Calculated properties

Formula & Symmetry & Functional & Remark & Result \\
\hline
CaTcF$_{6}$ (calcium technetium fluoride) & R$\bar{3}$, no. 148 & PET-MAD-S 1.6 (machine-learned potential) & without LO-TO splitting & highest-frequency Γ mode without LO–TO splitting 630 cm⁻¹ \\
TlSbF$_{4}$ & C2, no. 5 & HSE06 & doubtful: it includes the strain energy of another functional's geometry & formation enthalpy -2.23 eV per atom \\